DFT (PBEsol) gives Zn₃Ni₂Nb₂ in #12 (under uniaxial strain of +1% in the [010] direction) a density of states within about 0.2 eV of the Fermi energy of 0.645 states/eV per atom, a strain energy of 0.497 meV atom⁻¹ and an axial stress under uniaxial loading (tensile positive) of 1.354 GPa. optB88-vdW gives Cu₄TaMg in #216 (biaxially strained by +1.5% in the (001) plane) a density of states within about 0.2 eV of the Fermi energy of 0.733 states/eV per atom. DFT (r2SCAN) gives Al₂ZnPt₂ in #164 (at 8 gigapascals) a density of states within about 0.2 eV of the Fermi energy of 0.281 states/eV per atom, a Hill-averaged shear modulus GH of 67.07 GPa, an isotropic Young's modulus in the Voigt–Reuss–Hill (VRH) scheme of 180.8 GPa, an elastic stiffness constant C11 of 276.7 GPa, an elastic stiffness constant C12 of 155.0 GPa and an elastic stiffness constant C13 of 152.1 GPa. r²SCAN-L predicts that Zn₃Ni₂W in #123 has a density of states within about 0.2 eV of the Fermi energy of 0.436 states/eV per atom.